Simulation summary

According to r2SCAN+rVV10 shifted to the HSE06 gap, monoclinic LaAgTeSe (P21/c, #14) has a refractive index at 589 nm normal to the bc plane of 3.62, a refractive index for 589 nm light polarised parallel to the b-axis of 3.69 and a refractive index for 589 nm light polarised parallel to the c-axis of 3.86.
According to r2SCAN+U+rVV10 shifted to the HSE06 gap, monoclinic SrCa2VCl8 (P2/m, #10) has a refractive index nearly perpendicular to (100) at a wavelength of 589 nm of 1.71, a principal refractive index at 589 nm (axis inclined 3° to c) of 1.71 and a refractive index for 589 nm light polarised parallel to the b-axis of 1.73.
According to r2SCAN shifted to the HSE06 gap, monoclinic Rb3NdTm2O6 (C2/m, #12) has an index of refraction at 589 nm for light polarized perpendicular to the ab-plane of 1.82, a RI at 589 nm (along a) of 1.89 and a refractive index for 589 nm light polarised parallel to the b-axis of 1.89.
According to r2SCAN+U shifted to the HSE06 gap, LaCrRuO6 (P-1) has a principal refractive index at 589 nm (axis inclined 25° to c) of 2.39, an index of refraction at 55° to the b-axis for a wavelength of 589 nm of 2.90 and a principal refractive index at 589 nm (23° from a) of 3.15.
At the r2SCAN+rVV10 shifted to the HSE06 gap level, orthorhombic Ba4Sb2SiSe11 (Cmc21, #36) shows a RI at 589 nm (along a) of 3.34, a refractive index for 589 nm light polarised parallel to the b-axis of 3.75 and a refractive index for 589 nm light polarised parallel to the c-axis of 3.15.
According to r2SCAN+rVV10 shifted to the HSE06 gap, rhombohedral La2GeAt2 (R-3m, #166) has a refractive index at 589 nm (E ⊥ c) of 2.61 and a refractive index for 589 nm light polarised parallel to the c-axis of 3.01.
According to r2SCAN+rVV10 shifted to the HSE06 gap, orthorhombic NH4CaBr3 (Pnma, #62) has a RI at 589 nm (along a) of 1.78, a refractive index for 589 nm light polarised parallel to the b-axis of 1.79 and a refractive index for 589 nm light polarised parallel to the c-axis of 1.79.
According to r2SCAN+U shifted to the HSE06 gap, trigonal LiMnCrF6 (P-31c, #163) has a refractive index at 589 nm (E ⊥ c) of 1.54 and a refractive index for 589 nm light polarised parallel to the c-axis of 1.50.
At the r2SCAN shifted to the HSE06 gap level, rhombohedral RuSiP3O11 (R-3c, #167) shows a refractive index at 589 nm (E ⊥ c) of 1.73 and a refractive index for 589 nm light polarised parallel to the c-axis of 1.69.
At the r2SCAN+rVV10 shifted to the HSE06 gap level, monoclinic Cs2RbTlI4 (P2/m, #10) shows a principal refractive index at 589 nm (axis inclined 36° to c) of 1.89, a principal refractive index at 589 nm (17° from a) of 1.90 and a refractive index for 589 nm light polarised parallel to the b-axis of 1.90.
According to r2SCAN+rVV10 shifted to the HSE06 gap, triclinic C21H14BrFO2S (P-1, #2) has a principal refractive index at 589 nm (34° from a) of 1.72, an index of refraction at 8° to the b-axis for a wavelength of 589 nm of 1.92 and a principal refractive index at 589 nm (axis inclined 31° to c) of 2.30.
According to r2SCAN+rVV10 shifted to the HSE06 gap, triclinic Ho2Te5O13 (P-1, #2) has a principal refractive index at 589 nm (axis inclined 41° to c) of 2.11, an index of refraction at 16° to the b-axis for a wavelength of 589 nm of 2.14 and a principal refractive index at 589 nm (38° from a) of 2.18.